Calculated properties

The reaction GaH(g) + H* → GaH2* (insertion in a surface bond) at a surface Ga atom on H-covered GaN(0001) surface (three-quarters of the surface atoms H-terminated, A = 1.05 nm² per cell) was studied in r2SCAN+rVV10, where its d(Ga–Ga) at the TS (bond formed) equals 2.67 Å, its d(Ga–H) at the TS (bond formed) equals 1.56 Å, its transition-state interatomic distance of the Ga–H bond broken in the reaction equals 3.07 Å and its lower bound on the imaginary mode frequency at the first-order saddle point equals 330 cm-1.